First-principles data

Within ωB97M-V//ωB97X-D3(BJ), the gas-phase dissociation PF2Cl⁻ → PFCl⁻ + F (remark: not checked against measurements) is found to have a dissociation energy D_0 of 4.70 eV.

Within ωB97M-V//ωB97X-D3(BJ), the IrCl₃ + O⁺ dissociation channel of isolated IrOCl₃⁺ (remark: not checked against measurements) is found to have a dissociation energy D_0 of 7.32 eV.

Co⁺ formation from Co(SiH$_3$)⁺ via SiH$_3$ loss in the gas phase was studied in ωB97M-V//ωB97X-D3(BJ) (remark: not checked against measurements), where its dissociation energy D_0 equals 2.22 eV.

the gas-phase dissociation Se(NEtMe)(OH)⁺ → Se(NEtMe) + OH⁺ was studied in ωB97M-V//ωB97X-D3(BJ) (remark: not checked against measurements; the ion is at best metastable), where its dissociation energy D_0 equals 7.87 eV.

Within ωB97M-V//ωB97X-D3(BJ), the gas-phase dissociation GaCl2(OSiMe3)⁺ → GaCl2⁺ + OSiMe3 (remark: not checked against measurements) is found to have a dissociation energy D_0 of 3.22 eV.

Within ωB97M-V//ωB97X-D3(BJ), the S⁻ + I dissociation channel of gas-phase SI⁻ (remark: not checked against measurements) is found to have a dissociation energy D_0 of 2.58 eV.

the gas-phase dissociation GeMeF⁺ → GeF + CH3⁺ was studied in ωB97M-V//ωB97X-D3(BJ) (remark: not checked against measurements), where its dissociation energy D_0 equals 3.50 eV.

Within ωB97M-V//ωB97X-D3(BJ), the reaction Ca(OH)$_2$⁺(g) → Ca(OH)⁺(g) + OH(g) (remark: not checked against measurements) is found to have a dissociation energy D_0 of 1.16 eV.

Within ωB97M-V//ωB97X-D3(BJ), the gas-phase dissociation Nb(NtBu)(NEt2)3⁺ → Nb(NEt2)3⁺ (rearranged) + NtBu (remark: not checked against measurements) is found to have a dissociation energy D_0 of 3.74 eV.

Within ωB97M-V//ωB97X-D3(BJ), the fragmentation pathway [IrO$_2$F]⁺ → IrO$_2$ + [F]⁺ (gas phase) (remark: not checked against measurements) is found to have a dissociation energy D_0 of 10.47 eV.

Within ωB97M-V//ωB97X-D3(BJ), the gas-phase dissociation TiF4(thf)⁺ (in loosely held pieces) → TiF4 + THF⁺ (thf: tetrahydrofuran) (remark: not checked against measurements) is found to have a dissociation energy D_0 of 0.21 eV.

the fragmentation pathway [SiH$_2$Br$_2$]⁺ → SiHBr$_2$ + [H]⁺ (gas phase) was studied in ωB97M-V//ωB97X-D3(BJ) (remark: not checked against measurements), where its dissociation energy D_0 equals 6.97 eV.

the gas-phase dissociation SiF3(NH3)⁺ → SiF3⁺ + NH3 was studied in ωB97M-V//ωB97X-D3(BJ) (remark: not checked against measurements), where its dissociation energy D_0 equals 4.04 eV.

Within ωB97M-V//ωB97X-D3(BJ), the gas-phase dissociation TaF5(NH3)⁺ (in loosely held pieces) → TaF5⁺ + NH3 (remark: not checked against measurements) is found to have a dissociation energy D_0 of 3.96 eV.

the fragmentation pathway [BF(OH$_2$)]⁺ → B(OH$_2$) + [F]⁺ (gas phase) was studied in ωB97M-V//ωB97X-D3(BJ) (remark: not checked against measurements), where its dissociation energy D_0 equals 17.05 eV.

Within ωB97M-V//ωB97X-D3(BJ), the fragmentation pathway [WF$_3$Cl$_2$]⁺ → WF$_3$Cl + [Cl]⁺ (gas phase) (remark: not checked against measurements; a ground state's spin is unsure) is found to have a dissociation energy D_0 of 7.38 eV.

Within ωB97M-V//ωB97X-D3(BJ), the fragmentation pathway [FeOF]⁺ → FeF + [O]⁺ (gas phase) (remark: not checked against measurements; the double hybrid and the other functionals disagree; a ground state's spin is unsure) is found to have a dissociation energy D_0 of 7.21 eV.

Within ωB97M-V//ωB97X-D3(BJ), the gas-phase dissociation ZrCl3(acac)⁺ → ZrCl3⁺ + acac (acac: acetylacetonato) (remark: not checked against measurements) is found to have a dissociation energy D_0 of 3.93 eV.

Within ωB97M-V//ωB97X-D3(BJ), the gas-phase dissociation Ni(EtCp)F⁺ → NiF + EtCp⁺ (remark: not checked against measurements; spin-contaminated; a ground state's spin is unsure) is found to have a dissociation energy D_0 of 3.21 eV.

Within ωB97M-V//ωB97X-D3(BJ), the gas-phase F-loss channel [Ta(CF$_3$)F$_4$]⁺ → [Ta(CF$_3$)F$_3$]⁺ (isomerized) + F (remark: not checked against measurements) is found to have a dissociation energy D_0 of 2.76 eV.

the gas-phase dissociation IrMeF2⁺ → IrF2 + CH3⁺ was studied in ωB97M-V//ωB97X-D3(BJ) (remark: not checked against measurements), where its dissociation energy D_0 equals 2.24 eV.

the gas-phase dissociation TiCp(NH2)⁺ → TiCp⁺ + NH2 was studied in ωB97M-V//ωB97X-D3(BJ) (remark: not checked against measurements), where its dissociation energy D_0 equals 3.68 eV.

the gas-phase dissociation Se(SiMe3)Cl⁺ → SeCl⁺ + SiMe3 was studied in ωB97M-V//ωB97X-D3(BJ) (remark: not checked against measurements), where its dissociation energy D_0 equals 4.41 eV.

the fragmentation of gaseous RuCl₃Br⁺ to RuCl₂Br⁺ and a neutral Cl atom was studied in ωB97M-V//ωB97X-D3(BJ) (remark: not checked against measurements; a ground state's spin is unsure), where its dissociation energy D_0 equals 2.31 eV.

removal of one neutral bromine atom from RuClBr⁺ in vacuum to leave RuCl⁺ was studied in ωB97M-V//ωB97X-D3(BJ) (remark: not checked against measurements), where its dissociation energy D_0 equals 1.89 eV.

Within ωB97M-V//ωB97X-D3(BJ), the unimolecular decomposition of the isolated NiO(OH) cation to NiO + OH⁺ (remark: not checked against measurements; a ground state's spin is unsure) is found to have a dissociation energy D_0 of 5.81 eV.

the gas-phase dissociation HfCpCl2⁻ → HfCpCl + Cl⁻ was studied in ωB97M-V//ωB97X-D3(BJ) (remark: not checked against measurements; a ground state's spin is unsure; spin-contaminated), where its dissociation energy D_0 equals 2.31 eV.

the gas-phase dissociation ZnMe(SH)⁺ → Zn(SH)⁺ + CH3 was studied in ωB97M-V//ωB97X-D3(BJ) (remark: not checked against measurements), where its dissociation energy D_0 equals 1.94 eV.

Within ωB97M-V//ωB97X-D3(BJ), the gas-phase dissociation Al(GeH3)Cl2⁻ → Al(GeH3)Cl⁻ + Cl (remark: not checked against measurements) is found to have a dissociation energy D_0 of 4.12 eV.

the gas-phase dissociation Ru(allyl)Cl(CO)3⁺ → Ru(allyl)(CO)3⁺ + Cl was studied in ωB97M-V//ωB97X-D3(BJ) (remark: not checked against measurements), where its dissociation energy D_0 equals 1.75 eV.

Within ωB97M-V//ωB97X-D3(BJ), GeH$_2$F⁻(g) → GeHF(g) + H⁻(g) (remark: not checked against measurements) is found to have a dissociation energy D_0 of 3.06 eV.

Within ωB97M-V//ωB97X-D3(BJ), the gas-phase dissociation [(MgF2)2]⁺ → MgF2⁺ + MgF2 (remark: not checked against measurements) is found to have a dissociation energy D_0 of 3.21 eV.